We ran r2SCAN molecular dynamics on the recoil ejection of Mg from the surface of pristine MgO(100) (Mg sitting 0.04 Å below the top atom, 5-fold coordinated to substrate O, one run after a 12.64 eV kick straight out along the normal, lateral cell area 1.41 nm², 0 K) and found that its restoring force F acting on the recoiling Mg atom at 5.45 fs is 3.04 eV/Å, its restoring force F acting on the recoiling Mg atom at 11.26 fs is 4.83 eV/Å, its restoring force F acting on the recoiling Mg atom at 16.7 fs is 5.47 eV/Å, its restoring force F acting on the recoiling Mg atom at 24.54 fs is 5.06 eV/Å, its restoring force F acting on the recoiling Mg atom at 34.73 fs is 2.51 eV/Å and its restoring force F acting on the recoiling Mg atom at 45.5 fs is 1.98 eV/Å.